Relaxed structures from a DFT study of the etch step (*O)Si(OH)3 + H2O(g) → *OH + Si(OH)4(g) (H2O breaking the last Si-O back bond; once the site has reacted with 2 H2O) on amorphous SiO2 with 1.4 free OH per nm²

They can include metastable forms, forms that only their symmetry keeps from distorting, and reference structures, such as a clean host or a free molecule. Many lattices were held, and may come from another functional. Learned potentials proposed many of the starting structures, and made any amorphous part.

A slab (12 H, 60 O and 29 Si atoms), relaxed in r2SCAN+rVV10 with the first 34 atoms held:
101
Lattice="12.0481 0 0 -0.1842 12.0409 0 0 0 25" pbc="T T F"
H 6.495 8.504 6
H 1.397 2.37 6.221
H 5.891 4.253 6.189
H 11.44 11.547 6.235
O 0.269 11.591 6.618
O 0.771 2.226 6.933
O 8.161 3.645 7.092
H 10.633 4.226 7.212
Si 6.606 3.958 7.436
Si 6.571 8.685 7.449
Si 0.771 0.764 7.654
O 7.192 10.182 7.744
H 2.94 4.14 7.884
Si 9.444 3.98 8.027
O 5.941 2.668 8.148
O 7.549 7.546 8.092
O 5.076 8.57 8.086
O 2.237 0.405 8.21
O 6.488 5.182 8.481
O 9.145 0.083 8.704
O 11.695 0.874 8.784
O 9.067 5.368 8.81
O 3.884 10.753 8.875
O 9.703 2.679 8.951
Si 7.654 6.183 8.968
Si 7.948 10.878 9.001
Si 3.326 0.06 9.347
Si 10.2 1.178 9.301
Si 4.285 9.267 9.312
O 8.806 9.659 9.647
O 2.968 8.441 9.835
O 6.863 11.426 10.101
O 5.329 9.28 10.562
O 2.308 11.819 10.685
Si 2.935 4.276 9.362
O 2.953 5.873 9.502
O 4.485 1.151 9.654
Si 5.342 2.522 9.661
O 4.32 3.717 9.995
O 1.722 3.598 10.236
O 7.306 6.488 10.494
Si 2.844 7.029 10.599
O 6.524 2.654 10.79
O 10.334 1.046 10.882
Si 9.21 9.515 11.238
O 1.415 6.815 11.344
O 4.155 7.035 11.574
O 9.076 3.202 11.725
O 9.043 7.983 11.715
O 10.654 10.076 11.676
Si 7.081 11.542 11.683
Si 1.311 3.279 11.793
O 11.744 3.071 11.895
Si 7.719 7.073 11.928
Si 5.032 8.372 11.918
Si 10.383 2.214 12
Si 7.606 2.513 11.988
O 7.947 0.921 12.073
O 8.115 10.374 12.055
Si 2.06 0.259 12.19
O 2.065 1.904 12.264
O 6.464 7.91 12.527
O 0.358 11.836 12.542
O 5.792 11.539 12.649
O 1.678 4.601 12.704
H 8.669 5.174 12.666
Si 1.211 6.174 12.834
O 8.022 5.841 12.936
O 4.145 9.255 12.916
Si 11.405 10.645 13.014
O 2.892 11.607 13.263
O 10.196 1.425 13.374
O 7.19 2.991 13.47
O 11.768 6.232 13.49
O 0.295 9.435 13.548
O 2.045 7.257 13.736
Si 3.612 10.33 13.995
O 10.273 11.156 14.127
Si 9.301 0.32 14.232
Si 6.105 11.708 14.273
O 7.729 11.367 14.38
Si 1.325 8.55 14.46
H 7.639 5.849 14.618
O 6.11 1.143 14.892
O 9.862 7.404 14.919
O 2.514 9.554 14.927
O 4.905 10.796 14.885
Si 7.273 2.291 14.971
Si 11.323 6.719 15.003
O 8.689 1.484 15.242
H 8.041 9.407 15.217
O 7.695 5.995 15.585
O 0.353 7.84 15.553
O 7.737 8.698 15.798
O 11.322 5.398 15.934
Si 8.577 7.321 15.932
O 6.973 3.351 16.115
H 7.24 4.288 16.052
H 10.93 5.478 16.81
O 9.092 7.063 17.458
H 9.112 7.817 18.05

A slab (14 H, 61 O and 29 Si atoms), relaxed in r2SCAN+rVV10 with the first 34 atoms held:
104
Lattice="12.0481 0 0 -0.1842 12.0409 0 0 0 25" pbc="T T F"
H 6.495 8.504 6
H 1.397 2.37 6.221
H 5.891 4.253 6.189
H 11.44 11.547 6.235
O 0.269 11.591 6.618
O 0.771 2.226 6.933
O 8.161 3.645 7.092
H 10.633 4.226 7.212
Si 6.606 3.958 7.436
Si 6.571 8.685 7.449
Si 0.771 0.764 7.654
O 7.192 10.182 7.744
H 2.94 4.14 7.884
Si 9.444 3.98 8.027
O 5.941 2.668 8.148
O 7.549 7.546 8.092
O 5.076 8.57 8.086
O 2.237 0.405 8.21
O 6.488 5.182 8.481
O 9.145 0.083 8.704
O 11.695 0.874 8.784
O 9.067 5.368 8.81
O 3.884 10.753 8.875
O 9.703 2.679 8.951
Si 7.654 6.183 8.968
Si 7.948 10.878 9.001
Si 3.326 0.06 9.347
Si 10.2 1.178 9.301
Si 4.285 9.267 9.312
O 8.806 9.659 9.647
O 2.968 8.441 9.835
O 6.863 11.426 10.101
O 5.329 9.28 10.562
O 2.308 11.819 10.685
Si 2.995 4.269 9.361
O 3.021 5.868 9.487
O 4.482 1.141 9.643
Si 5.365 2.486 9.656
O 4.378 3.706 10.011
O 1.777 3.592 10.219
O 7.32 6.469 10.51
Si 2.856 7.019 10.583
O 6.587 2.47 10.746
O 10.327 1.033 10.885
Si 9.201 9.514 11.222
O 1.413 6.782 11.288
O 4.151 7.03 11.577
O 10.649 10.106 11.584
O 9.079 3.149 11.697
O 9.06 7.995 11.72
Si 7.06 11.515 11.695
O 11.77 3.087 11.815
Si 1.337 3.284 11.768
Si 7.744 7.064 11.942
Si 5.029 8.365 11.916
Si 10.419 2.229 11.986
Si 7.629 2.493 11.981
O 8.085 10.341 12.06
Si 2.038 0.267 12.177
O 8.014 0.856 12.26
O 2.073 1.907 12.258
O 6.464 7.906 12.51
O 0.32 11.876 12.504
O 5.736 11.563 12.604
O 1.71 4.599 12.68
Si 1.19 6.158 12.783
O 4.128 9.242 12.914
Si 11.339 10.702 12.938
O 8.176 5.898 12.968
O 2.838 11.587 13.255
O 10.274 1.487 13.39
O 7.03 3.041 13.36
O 11.745 6.165 13.416
H 8.987 6.136 13.474
O 0.185 9.491 13.542
O 1.964 7.291 13.68
O 10.09 11.172 13.945
Si 9.141 0.412 14.022
Si 3.541 10.302 13.98
Si 6.001 11.738 14.246
Si 1.206 8.554 14.417
O 7.605 11.384 14.415
H 7.576 5.875 14.657
H 9.224 9.259 14.659
O 5.955 1.189 14.809
Si 7.104 2.357 14.864
O 9.755 6.942 14.871
O 2.422 9.534 14.892
O 4.83 10.794 14.866
O 8.535 1.581 15.037
Si 11.318 6.55 14.972
O 8.583 8.926 15.307
O 0.206 7.825 15.468
O 7.497 6.099 15.602
H 7.979 9.64 15.564
O 11.624 5.241 15.867
O 6.795 3.407 16.015
H 7.064 4.346 15.976
Si 8.578 7.253 16.133
H 11.245 5.295 16.753
H 6.613 7.616 17.153
O 7.49 8.004 17.192
O 9.72 6.907 17.289
H 9.403 7.125 18.171

A slab (14 H, 61 O and 29 Si atoms), relaxed in r2SCAN+rVV10 with the first 34 atoms held:
104
Lattice="12.0481 0 0 -0.1842 12.0409 0 0 0 25" pbc="T T F"
H 6.495 8.504 6
H 1.397 2.37 6.221
H 5.891 4.253 6.189
H 11.44 11.547 6.235
O 0.269 11.591 6.618
O 0.771 2.226 6.933
O 8.161 3.645 7.092
H 10.633 4.226 7.212
Si 6.606 3.958 7.436
Si 6.571 8.685 7.449
Si 0.771 0.764 7.654
O 7.192 10.182 7.744
H 2.94 4.14 7.884
Si 9.444 3.98 8.027
O 5.941 2.668 8.148
O 7.549 7.546 8.092
O 5.076 8.57 8.086
O 2.237 0.405 8.21
O 6.488 5.182 8.481
O 9.145 0.083 8.704
O 11.695 0.874 8.784
O 9.067 5.368 8.81
O 3.884 10.753 8.875
O 9.703 2.679 8.951
Si 7.654 6.183 8.968
Si 7.948 10.878 9.001
Si 3.326 0.06 9.347
Si 10.2 1.178 9.301
Si 4.285 9.267 9.312
O 8.806 9.659 9.647
O 2.968 8.441 9.835
O 6.863 11.426 10.101
O 5.329 9.28 10.562
O 2.308 11.819 10.685
Si 2.996 4.265 9.356
O 3.038 5.866 9.468
O 4.481 1.14 9.642
Si 5.363 2.485 9.654
O 4.375 3.703 10.013
O 1.774 3.59 10.208
O 7.332 6.455 10.521
Si 2.864 7.012 10.564
O 6.583 2.468 10.74
O 10.331 1.042 10.888
Si 9.193 9.501 11.23
O 1.418 6.767 11.257
O 4.148 7.024 11.571
O 10.639 10.092 11.602
O 9.069 3.158 11.682
O 9.051 7.979 11.728
Si 7.061 11.512 11.694
O 11.768 3.102 11.814
Si 1.337 3.283 11.757
Si 5.015 8.367 11.907
Si 10.412 2.244 11.985
Si 7.626 2.489 11.973
Si 7.727 7.065 11.962
O 8.075 10.332 12.058
Si 2.025 0.265 12.172
O 8.009 0.855 12.252
O 2.062 1.903 12.252
O 6.446 7.926 12.503
O 0.319 11.855 12.506
O 5.731 11.56 12.601
O 1.743 4.592 12.662
Si 1.221 6.15 12.753
O 4.107 9.245 12.898
Si 11.323 10.693 12.957
O 8.041 5.926 13.055
O 2.837 11.6 13.258
O 10.249 1.528 13.398
O 7.021 3.029 13.352
O 11.779 6.14 13.384
O 1.978 7.296 13.648
O 0.172 9.482 13.567
H 8.806 6.1 13.654
Si 9.148 0.414 14.035
Si 3.521 10.303 13.962
O 10.103 11.214 13.951
Si 6.007 11.736 14.236
Si 1.209 8.539 14.407
O 7.604 11.369 14.408
H 6.921 6.183 14.513
O 5.951 1.181 14.807
Si 7.1 2.358 14.858
Si 11.38 6.481 14.948
O 9.793 6.763 14.929
O 2.419 9.53 14.887
O 4.832 10.773 14.857
O 8.52 1.569 15.056
H 9.333 7.622 15.085
H 7.856 9.474 15.05
O 7.948 8.528 15.253
O 6.634 6.248 15.442
O 0.235 7.762 15.458
H 6.74 4.389 15.846
O 11.712 5.178 15.841
O 6.84 3.431 15.999
H 5.29 9.272 15.979
Si 6.898 7.669 16.202
H 11.03 4.836 16.424
O 5.577 8.539 16.538
O 7.582 7.234 17.608
H 7.439 7.817 18.356

A slab (14 H, 61 O and 29 Si atoms), relaxed in r2SCAN+rVV10 with the first 34 atoms held:
104
Lattice="12.0481 0 0 -0.1842 12.0409 0 0 0 25" pbc="T T F"
H 6.495 8.504 6
H 1.397 2.37 6.221
H 5.891 4.253 6.189
H 11.44 11.547 6.235
O 0.269 11.591 6.618
O 0.771 2.226 6.933
O 8.161 3.645 7.092
H 10.633 4.226 7.212
Si 6.606 3.958 7.436
Si 6.571 8.685 7.449
Si 0.771 0.764 7.654
O 7.192 10.182 7.744
H 2.94 4.14 7.884
Si 9.444 3.98 8.027
O 5.941 2.668 8.148
O 7.549 7.546 8.092
O 5.076 8.57 8.086
O 2.237 0.405 8.21
O 6.488 5.182 8.481
O 9.145 0.083 8.704
O 11.695 0.874 8.784
O 9.067 5.368 8.81
O 3.884 10.753 8.875
O 9.703 2.679 8.951
Si 7.654 6.183 8.968
Si 7.948 10.878 9.001
Si 3.326 0.06 9.347
Si 10.2 1.178 9.301
Si 4.285 9.267 9.312
O 8.806 9.659 9.647
O 2.968 8.441 9.835
O 6.863 11.426 10.101
O 5.329 9.28 10.562
O 2.308 11.819 10.685
Si 2.919 4.27 9.365
O 2.931 5.868 9.514
Si 5.334 2.528 9.648
O 4.485 1.151 9.657
O 4.304 3.713 9.997
O 1.705 3.585 10.236
O 7.329 6.486 10.503
Si 2.842 7.031 10.606
O 6.557 2.694 10.716
O 10.311 1.048 10.894
Si 9.255 9.53 11.218
O 1.42 6.823 11.369
O 4.162 7.035 11.571
O 10.747 10.025 11.553
O 9.054 8.009 11.725
Si 7.125 11.554 11.68
O 9.091 3.194 11.811
Si 1.309 3.261 11.798
O 11.749 3.033 11.931
Si 7.733 7.102 11.928
Si 5.034 8.377 11.916
Si 7.586 2.547 11.951
O 8.217 10.443 12.049
O 7.902 0.965 12.075
Si 10.384 2.171 12.064
Si 2.081 0.257 12.191
O 2.087 1.901 12.271
O 6.471 7.93 12.523
O 0.385 11.821 12.522
O 1.69 4.587 12.7
H 8.657 5.198 12.714
O 5.851 11.45 12.658
Si 1.229 6.157 12.849
O 4.138 9.245 12.92
Si 11.432 10.602 12.923
O 8.039 5.897 12.971
O 2.923 11.615 13.266
O 7.01 3.09 13.359
O 10.256 1.389 13.455
O 11.801 6.209 13.547
O 0.342 9.401 13.473
O 2.072 7.227 13.765
Si 3.63 10.332 13.998
O 10.268 11.057 13.973
Si 6.138 11.692 14.27
Si 9.375 0.319 14.399
Si 1.341 8.545 14.433
H 7.496 6.037 14.549
O 7.753 11.421 14.481
O 6.024 1.157 14.788
Si 7.127 2.359 14.828
O 2.517 9.56 14.923
O 4.931 10.779 14.894
O 8.562 1.673 15.12
Si 11.515 6.554 15.142
O 9.936 6.857 15.331
O 7.375 6.09 15.525
O 0.357 7.875 15.549
H 6.739 4.38 15.762
O 6.839 3.436 15.995
O 10.109 0.097 16.079
O 11.961 5.309 16.072
H 10.214 11.224 16.228
Si 8.775 6.314 16.328
H 11.232 4.826 16.487
H 9.534 0.429 16.784
H 8.636 4.139 16.766
O 9.242 4.872 16.963
O 8.631 7.434 17.494
H 8.053 7.231 18.233

A slab (14 H, 61 O and 29 Si atoms), relaxed in r2SCAN+rVV10 with the first 34 atoms held:
104
Lattice="12.0481 0 0 -0.1842 12.0409 0 0 0 25" pbc="T T F"
H 6.495 8.504 6
H 1.397 2.37 6.221
H 5.891 4.253 6.189
H 11.44 11.547 6.235
O 0.269 11.591 6.618
O 0.771 2.226 6.933
O 8.161 3.645 7.092
H 10.633 4.226 7.212
Si 6.606 3.958 7.436
Si 6.571 8.685 7.449
Si 0.771 0.764 7.654
O 7.192 10.182 7.744
H 2.94 4.14 7.884
Si 9.444 3.98 8.027
O 5.941 2.668 8.148
O 7.549 7.546 8.092
O 5.076 8.57 8.086
O 2.237 0.405 8.21
O 6.488 5.182 8.481
O 9.145 0.083 8.704
O 11.695 0.874 8.784
O 9.067 5.368 8.81
O 3.884 10.753 8.875
O 9.703 2.679 8.951
Si 7.654 6.183 8.968
Si 7.948 10.878 9.001
Si 3.326 0.06 9.347
Si 10.2 1.178 9.301
Si 4.285 9.267 9.312
O 8.806 9.659 9.647
O 2.968 8.441 9.835
O 6.863 11.426 10.101
O 5.329 9.28 10.562
O 2.308 11.819 10.685
Si 2.932 4.272 9.364
O 2.96 5.87 9.502
Si 5.338 2.521 9.646
O 4.486 1.148 9.653
O 4.313 3.707 10
O 1.713 3.6 10.236
O 7.342 6.453 10.519
Si 2.848 7.028 10.596
O 6.571 2.667 10.7
O 10.312 1.043 10.897
Si 9.246 9.512 11.219
O 1.418 6.811 11.338
O 10.741 10.005 11.545
O 4.158 7.038 11.574
O 9.044 7.991 11.722
Si 7.126 11.548 11.678
O 9.097 3.183 11.799
Si 1.307 3.271 11.793
Si 7.598 2.539 11.936
O 11.751 3.037 11.912
Si 7.72 7.088 11.949
Si 5.026 8.383 11.913
O 7.91 0.954 12.095
Si 10.391 2.172 12.064
O 8.2 10.421 12.052
Si 2.069 0.263 12.185
O 2.082 1.907 12.264
O 6.464 7.952 12.511
O 0.373 11.821 12.506
O 5.832 11.46 12.634
O 1.675 4.596 12.705
Si 1.223 6.173 12.827
H 8.607 5.259 12.934
O 4.131 9.259 12.912
Si 11.417 10.604 12.911
O 7.961 5.959 13.086
O 7.002 3.104 13.325
O 2.913 11.629 13.263
O 10.273 1.419 13.475
O 11.785 6.241 13.502
O 0.332 9.413 13.483
O 2.072 7.249 13.727
O 10.223 11.074 13.915
Si 3.623 10.346 13.986
Si 6.101 11.721 14.241
Si 9.384 0.338 14.401
Si 1.356 8.561 14.423
O 7.714 11.418 14.479
O 6 1.187 14.739
Si 7.118 2.381 14.795
H 7.4 6.801 14.752
O 9.936 7.558 14.876
O 2.526 9.572 14.92
O 4.918 10.802 14.886
Si 11.35 6.78 14.993
O 8.538 1.682 15.096
O 7.364 7.436 15.487
O 0.406 7.867 15.548
H 8.179 10.051 15.465
H 6.207 4.174 15.76
O 6.82 3.462 15.955
O 11.24 5.491 15.962
Si 8.811 7.976 15.959
O 9.789 12.013 16.093
O 8.713 9.604 16.162
H 9.634 11.031 16.264
H 9.451 0.495 16.72
H 10.755 5.65 16.781
O 9.33 7.341 17.376
H 8.763 7.431 18.145

A slab (10 H, 57 O and 28 Si atoms), relaxed in r2SCAN+rVV10 with the first 34 atoms held:
95
Lattice="12.0481 0 0 -0.1842 12.0409 0 0 0 25" pbc="T T F"
H 6.495 8.504 6
H 1.397 2.37 6.221
H 5.891 4.253 6.189
H 11.44 11.547 6.235
O 0.269 11.591 6.618
O 0.771 2.226 6.933
O 8.161 3.645 7.092
H 10.633 4.226 7.212
Si 6.606 3.958 7.436
Si 6.571 8.685 7.449
Si 0.771 0.764 7.654
O 7.192 10.182 7.744
H 2.94 4.14 7.884
Si 9.444 3.98 8.027
O 5.941 2.668 8.148
O 7.549 7.546 8.092
O 5.076 8.57 8.086
O 2.237 0.405 8.21
O 6.488 5.182 8.481
O 9.145 0.083 8.704
O 11.695 0.874 8.784
O 9.067 5.368 8.81
O 3.884 10.753 8.875
O 9.703 2.679 8.951
Si 7.654 6.183 8.968
Si 7.948 10.878 9.001
Si 3.326 0.06 9.347
Si 10.2 1.178 9.301
Si 4.285 9.267 9.312
O 8.806 9.659 9.647
O 2.968 8.441 9.835
O 6.863 11.426 10.101
O 5.329 9.28 10.562
O 2.308 11.819 10.685
Si 2.928 4.273 9.359
O 2.958 5.872 9.49
O 4.486 1.15 9.654
Si 5.337 2.525 9.658
O 4.309 3.714 9.995
O 1.711 3.597 10.229
O 7.345 6.44 10.522
Si 2.853 7.025 10.59
O 6.516 2.678 10.786
O 10.335 1.052 10.884
Si 9.212 9.525 11.237
O 1.425 6.81 11.33
O 4.165 7.028 11.564
O 9.072 3.211 11.72
O 9.051 7.994 11.708
O 10.654 10.095 11.671
Si 7.079 11.544 11.679
Si 1.313 3.274 11.79
O 11.747 3.065 11.908
Si 7.74 7.074 11.949
Si 5.037 8.368 11.913
O 7.934 0.931 12.044
Si 10.377 2.22 12.001
Si 7.605 2.518 11.972
O 8.116 10.383 12.051
Si 2.059 0.258 12.189
O 2.075 1.904 12.261
O 6.47 7.917 12.514
O 0.355 11.85 12.542
O 5.779 11.539 12.632
O 1.698 4.594 12.694
H 8.613 5.179 12.766
Si 1.215 6.164 12.813
O 4.142 9.241 12.916
Si 11.404 10.654 13.012
O 8.097 5.944 13.06
O 2.886 11.597 13.265
O 10.16 1.437 13.377
O 11.765 6.215 13.434
O 7.188 2.986 13.463
O 0.303 9.443 13.527
O 2.036 7.245 13.734
Si 3.602 10.316 13.992
O 10.288 11.173 14.13
Si 9.301 0.311 14.242
O 7.72 11.4 14.345
Si 6.099 11.704 14.252
H 9.159 6.826 14.439
Si 1.303 8.539 14.448
O 6.098 1.144 14.873
Si 7.292 2.262 14.947
O 9.833 7.318 14.935
O 2.504 9.534 14.923
O 4.903 10.789 14.875
Si 11.311 6.675 14.958
O 8.694 1.477 15.273
O 0.303 7.828 15.516
O 11.432 5.317 15.837
H 6.479 4.085 15.933
O 7.085 3.361 16.101
H 11.02 5.29 16.703

A slab (10 H, 57 O and 28 Si atoms), relaxed in r2SCAN+rVV10 with the first 34 atoms held:
95
Lattice="12.0481 0 0 -0.1842 12.0409 0 0 0 25" pbc="T T F"
H 6.495 8.504 6
H 1.397 2.37 6.221
H 5.891 4.253 6.189
H 11.44 11.547 6.235
O 0.269 11.591 6.618
O 0.771 2.226 6.933
O 8.161 3.645 7.092
H 10.633 4.226 7.212
Si 6.606 3.958 7.436
Si 6.571 8.685 7.449
Si 0.771 0.764 7.654
O 7.192 10.182 7.744
H 2.94 4.14 7.884
Si 9.444 3.98 8.027
O 5.941 2.668 8.148
O 7.549 7.546 8.092
O 5.076 8.57 8.086
O 2.237 0.405 8.21
O 6.488 5.182 8.481
O 9.145 0.083 8.704
O 11.695 0.874 8.784
O 9.067 5.368 8.81
O 3.884 10.753 8.875
O 9.703 2.679 8.951
Si 7.654 6.183 8.968
Si 7.948 10.878 9.001
Si 3.326 0.06 9.347
Si 10.2 1.178 9.301
Si 4.285 9.267 9.312
O 8.806 9.659 9.647
O 2.968 8.441 9.835
O 6.863 11.426 10.101
O 5.329 9.28 10.562
O 2.308 11.819 10.685
Si 2.932 4.275 9.358
O 2.959 5.874 9.491
O 4.485 1.151 9.654
Si 5.338 2.524 9.659
O 4.312 3.715 9.994
O 1.714 3.601 10.229
O 7.343 6.44 10.521
Si 2.852 7.026 10.592
O 6.515 2.672 10.789
O 10.343 1.057 10.883
Si 9.207 9.526 11.239
O 1.422 6.809 11.331
O 4.161 7.03 11.568
O 9.072 3.216 11.714
O 9.052 7.995 11.707
O 10.648 10.1 11.674
Si 7.078 11.546 11.68
Si 1.314 3.279 11.788
O 11.747 3.078 11.906
Si 7.742 7.071 11.948
Si 5.039 8.367 11.914
O 7.95 0.929 12.034
Si 10.378 2.229 11.996
Si 7.608 2.514 11.973
O 8.105 10.376 12.053
Si 2.059 0.259 12.188
O 2.07 1.905 12.26
O 6.472 7.911 12.514
O 0.356 11.848 12.543
O 5.777 11.561 12.632
O 1.7 4.595 12.699
H 8.61 5.163 12.733
Si 1.216 6.167 12.816
O 4.148 9.246 12.916
O 8.12 5.937 13.046
Si 11.398 10.659 13.014
O 2.887 11.601 13.263
O 10.167 1.452 13.376
O 7.199 2.975 13.466
O 11.777 6.202 13.464
O 0.29 9.444 13.537
O 2.038 7.252 13.73
Si 3.606 10.321 13.989
O 10.283 11.185 14.128
Si 9.3 0.328 14.238
O 7.717 11.421 14.34
Si 6.095 11.721 14.254
H 9.187 6.783 14.376
Si 1.304 8.545 14.447
O 6.086 1.154 14.888
O 9.826 7.247 14.942
O 2.504 9.542 14.918
O 4.904 10.797 14.873
Si 7.276 2.268 14.958
Si 11.321 6.668 14.996
O 8.697 1.495 15.27
O 0.321 7.826 15.527
O 11.361 5.39 15.996
O 6.948 3.345 16.1
H 0.163 5.083 16.32
H 7.664 3.864 16.473

A slab (10 H, 57 O and 28 Si atoms), relaxed in r2SCAN+rVV10 with the first 34 atoms held:
95
Lattice="12.0481 0 0 -0.1842 12.0409 0 0 0 25" pbc="T T F"
H 6.495 8.504 6
H 1.397 2.37 6.221
H 5.891 4.253 6.189
H 11.44 11.547 6.235
O 0.269 11.591 6.618
O 0.771 2.226 6.933
O 8.161 3.645 7.092
H 10.633 4.226 7.212
Si 6.606 3.958 7.436
Si 6.571 8.685 7.449
Si 0.771 0.764 7.654
O 7.192 10.182 7.744
H 2.94 4.14 7.884
Si 9.444 3.98 8.027
O 5.941 2.668 8.148
O 7.549 7.546 8.092
O 5.076 8.57 8.086
O 2.237 0.405 8.21
O 6.488 5.182 8.481
O 9.145 0.083 8.704
O 11.695 0.874 8.784
O 9.067 5.368 8.81
O 3.884 10.753 8.875
O 9.703 2.679 8.951
Si 7.654 6.183 8.968
Si 7.948 10.878 9.001
Si 3.326 0.06 9.347
Si 10.2 1.178 9.301
Si 4.285 9.267 9.312
O 8.806 9.659 9.647
O 2.968 8.441 9.835
O 6.863 11.426 10.101
O 5.329 9.28 10.562
O 2.308 11.819 10.685
Si 2.932 4.278 9.357
O 2.962 5.875 9.49
O 4.484 1.151 9.654
Si 5.333 2.525 9.653
O 4.314 3.718 9.995
O 1.719 3.598 10.224
O 7.339 6.438 10.527
Si 2.847 7.027 10.591
O 6.519 2.674 10.772
O 10.336 1.029 10.882
Si 9.212 9.524 11.24
O 1.418 6.81 11.327
O 4.152 7.034 11.573
O 9.088 3.184 11.654
O 9.039 8 11.73
O 10.66 10.084 11.669
Si 7.077 11.546 11.679
Si 1.32 3.279 11.785
Si 7.625 2.536 11.939
O 11.758 3.06 11.889
Si 5.025 8.377 11.914
Si 10.387 2.219 11.981
Si 7.734 7.072 11.958
O 7.904 0.942 12.089
O 8.133 10.405 12.054
Si 2.054 0.263 12.186
O 2.082 1.908 12.258
O 6.456 7.92 12.507
O 0.349 11.856 12.537
O 5.769 11.512 12.616
O 1.708 4.598 12.69
Si 1.219 6.169 12.815
O 4.14 9.251 12.925
Si 11.395 10.662 13.01
O 8.175 5.986 13.076
H 7.707 5.156 13.23
O 2.877 11.605 13.265
O 10.168 1.455 13.366
O 7.212 3.093 13.419
O 11.782 6.208 13.455
O 0.294 9.46 13.546
O 2.04 7.263 13.723
Si 3.596 10.329 13.995
O 10.264 11.189 14.112
Si 9.282 0.336 14.214
Si 6.085 11.728 14.229
H 9.196 6.795 14.423
O 7.701 11.423 14.358
Si 1.302 8.547 14.451
O 6.075 1.205 14.764
Si 7.273 2.311 14.891
O 2.503 9.544 14.929
O 4.891 10.83 14.877
Si 11.329 6.661 14.979
O 9.843 7.28 14.963
O 8.665 1.527 15.222
O 0.316 7.828 15.525
O 11.479 5.318 15.878
O 7.047 3.392 16.059
H 6.24 3.909 16.067
H 11 5.272 16.707

A slab (10 H, 57 O and 28 Si atoms), relaxed in r2SCAN+rVV10 with the first 34 atoms held:
95
Lattice="12.0481 0 0 -0.1842 12.0409 0 0 0 25" pbc="T T F"
H 6.495 8.504 6
H 1.397 2.37 6.221
H 5.891 4.253 6.189
H 11.44 11.547 6.235
O 0.269 11.591 6.618
O 0.771 2.226 6.933
O 8.161 3.645 7.092
H 10.633 4.226 7.212
Si 6.606 3.958 7.436
Si 6.571 8.685 7.449
Si 0.771 0.764 7.654
O 7.192 10.182 7.744
H 2.94 4.14 7.884
Si 9.444 3.98 8.027
O 5.941 2.668 8.148
O 7.549 7.546 8.092
O 5.076 8.57 8.086
O 2.237 0.405 8.21
O 6.488 5.182 8.481
O 9.145 0.083 8.704
O 11.695 0.874 8.784
O 9.067 5.368 8.81
O 3.884 10.753 8.875
O 9.703 2.679 8.951
Si 7.654 6.183 8.968
Si 7.948 10.878 9.001
Si 3.326 0.06 9.347
Si 10.2 1.178 9.301
Si 4.285 9.267 9.312
O 8.806 9.659 9.647
O 2.968 8.441 9.835
O 6.863 11.426 10.101
O 5.329 9.28 10.562
O 2.308 11.819 10.685
Si 2.932 4.269 9.359
O 2.949 5.868 9.493
O 4.484 1.151 9.656
Si 5.342 2.524 9.66
O 4.314 3.715 9.996
O 1.718 3.588 10.231
O 7.343 6.466 10.519
Si 2.856 7.024 10.589
O 6.523 2.666 10.783
O 10.34 1.02 10.88
Si 9.219 9.526 11.232
O 1.429 6.816 11.338
O 4.166 7.025 11.563
O 9.087 3.166 11.701
O 9.055 8.01 11.744
O 10.673 10.085 11.655
Si 7.082 11.546 11.679
Si 1.313 3.262 11.787
O 11.755 3.035 11.905
Si 5.038 8.368 11.909
Si 10.379 2.195 11.995
Si 7.613 2.534 11.976
Si 7.743 7.066 11.961
O 7.915 0.931 12.085
O 8.15 10.412 12.05
Si 2.072 0.256 12.191
O 2.086 1.899 12.268
O 6.474 7.946 12.504
O 5.786 11.495 12.637
O 0.372 11.835 12.555
O 1.692 4.586 12.695
Si 1.223 6.156 12.812
O 4.121 9.228 12.91
O 8.084 5.893 13.001
Si 11.409 10.647 12.998
O 2.898 11.597 13.267
O 10.19 1.391 13.368
O 11.775 6.212 13.45
O 7.165 2.987 13.46
O 0.277 9.416 13.539
H 8.646 6.159 13.747
O 2.04 7.232 13.745
Si 3.606 10.308 13.987
O 10.274 11.127 14.123
Si 9.291 0.291 14.219
Si 6.104 11.677 14.254
Si 1.31 8.531 14.445
O 7.722 11.359 14.37
H 9.665 8.162 14.786
O 6.098 1.12 14.862
Si 7.281 2.252 14.927
O 9.794 7.22 14.936
O 2.496 9.537 14.92
O 4.905 10.764 14.88
Si 11.328 6.657 14.965
O 8.687 1.466 15.239
O 0.306 7.819 15.524
H 6.478 4.07 15.914
O 11.36 5.313 15.853
O 7.069 3.335 16.098
H 10.916 5.292 16.703
